monoclinic ZrO2, Sb-for-Zr substitution, charge 0, spin 1/2, about C1 symmetry, nucleus: O with 1 Sb at 2.04 Å and 2 Zr at 2.09 to 2.17 Å, 2.04 Å from the atom with the most spin; r2SCAN on HSE06 geometries (remark: this charge is never the stable one); quadrupole coupling eQVzz/h of ¹⁷O -4.41 MHz; net spin on the atom (in its Voronoi cell) 0.086 electrons
B2 LuRh, r2SCAN-optimized geometry; DFT (r2SCAN); product ρλ of resistivity and mean free path (constant mean free path) 15.0 ×10⁻¹⁶ Ω m²